Computed values

| compound | symmetry | system | method | remark | result |
|---|---|---|---|---|---|
| HgBe4SSe4 | R3m | - | HSE06 | - | density 5.233 g/cc; mean nearest-neighbor separation 2.225 angstrom; length of lattice vector a 3.708 angstrom; c-axis length 46.74 angstrom; average nearest-neighbor distance at the 4-coordinate Be site 2.236 angstrom |
| Sc6Sn2SiTe3 | C2/m | at 1 GPa | PBEsol | without LO-TO splitting | top zone-centre optical mode 311 1/cm |
| SrPb2Bi | P4/mmm | - | HSE06 | without LO-TO splitting | top zone-centre optical mode 124 1/cm |
| PtAg5 | Cmmm | - | EAM (force field) | - | V/N 16.3 Å3/atom |
| HfTiMoNi | P4mm | - | TM | - | V/N 15.7 Å3/atom |
| Cu8Ga | I4/mmm | - | PBEsol | - | enthalpy of formation -0.05 eV/atom |
| Mg2ZrCu4Ge | P4/mmm | - | HSE06 | without LO-TO splitting | top zone-centre optical mode 303 1/cm |
| ordered Cd0.5Zn0.5In2O4 | R3m | - | PET-MAD-S 1.6 (machine-learned potential) | - | V/N 13.2 Å3/atom |
| ordered PbS0.25Se0.5Te0.25 | R3m | +3% equibiaxial strain in (11-20) | HSE06 | without LO-TO splitting | top zone-centre optical mode 201 1/cm |
| Ta5Pd2 | I4/mmm | +1.6% equibiaxial strain in (001) | LAK | - | density of states within about 0.2 eV of the Fermi energy 0.832 states/eV per atom |
| VW3 | P4/mmm | - | PBEsol | - | room-temperature resistivity 4.2 μΩ-cm |
| Mg2AgAl | P63/mmc | - | optB88-vdW | - | computed E_gap 0.00 eV |
| PbSnZn2Te4 | C2/m | - | HSE06 | - | computed E_gap 0.00 eV |
| Y2C | Cmcm | - | HSE06 | doubtful: it includes the strain energy of another functional's geometry | enthalpy of formation -0.34 eV/atom |
| AuSnSb | P3m1 | at 3 GPa | vdW-DF-cx | - | V/N 24.0 Å3/atom |
| TlInZnSiTe4 | I222 | +0.5% strain applied along the [100] axis | HSE06 | - | length of lattice vector a 6.830 angstrom; lattice parameter b 8.496 angstrom; c-axis length 8.548 angstrom; density 6.181 g/cc; mean nearest-neighbor separation 2.773 angstrom; minimum distance from Zn to its nearest neighbors 2.696 angstrom |
| Ir10NiAg | I4/mmm | - | r2SCAN+rVV10 | - | enthalpy of formation 0.13 eV/atom |
| V5Ge | Cmmm | - | HSE06 | - | enthalpy of formation -0.29 eV/atom |
| Pd2In | Fd-3m | - | PBEsol+DMFT | - | largest persistent d-electron local moment in the paramagnet 0.041 μ_B; largest instantaneous d-shell moment m_inst 0.701 μ_B; quasiparticle mass enhancement factor m*/m_b 1.059 |
| ordered Ga0.25Al0.75P0.25As0.75 | Cm | using the GaAl3PSb3 cell parameters | PBEsol | without LO-TO splitting | top zone-centre optical mode 326 1/cm |
| Ti2VC3 | P4/mmm | - | r²SCAN | - | density of states within about 0.4 eV of the Fermi energy 0.330 states/eV per atom |
| Cd2ZnS2Te | P3m1 | - | BEEF-vdW | - | V/N 27.8 Å3/atom |
| Ge3SnO6 | R-3 | - | PBEsol | - | bulk modulus B 110 GPa |
| CdGaAsS | R3m | - | r²SCAN | - | hole eff. mass (directional harmonic avg.) 0.150 m_0 |
| Ba2MoO4 | I4/mmm | - | PBEsol+DMFT | - | largest persistent d-electron local moment in the paramagnet 0.943 μ_B; largest instantaneous d-shell moment m_inst 1.888 μ_B; quasiparticle mass enhancement factor m*/m_b 2.088 |
| Sr2GaNbO6 | I4/m | - | PBEsol | doubtful: the cell is unstable against strain in DFT | elastic tensor component C11 287.8 GPa; elastic tensor component C12 88.65 GPa; elastic tensor component C13 124.8 GPa; elastic tensor component C33 293.8 GPa; elastic tensor component C44 -59.09 GPa |
| Pb5ZnSe6 | C2/m | - | HSE06 | doubtful | hole eff. mass (directional harmonic avg.) 0.325 m_0 |
| Mg4LaZn3 | P4/mmm | - | r²SCAN | - | enthalpy of formation -0.15 eV/atom |
| Ba2V3O9 | P21 | -1% equibiaxial strain in (001) | BEEF-vdW | - | maximum local spin moment 0.936 μ_B |
| ordered Ga0.5Al0.5As | P21/m | - | HSE06 | - | computed E_gap 0.84 eV |
| Ba2AuAs | Fm-3m | - | GW (G₀W₀@r2SCAN) | - | computed E_gap 1.01 eV |
| SnHfO3 | R3m | -1.5% equibiaxial strain in (0001) | HSE06 | - | computed min. direct gap 3.753 eV |